Calculated properties

Within r2SCAN-D4//ωB97X-D3(BJ), gaseous Te(vinyl)Cl (name: chloro(vinyl)tellurium) (remark: not checked against measurements) is found to have an ionisation energy (vertical) of 8.07 eV, an adiabatic ionization potential of 8.05 eV, a vertical electron affinity of 0.69 eV, an EA (adiabatic) of 1.76 eV and a vertical detachment energy (VDE) of the anion of 2.64 eV.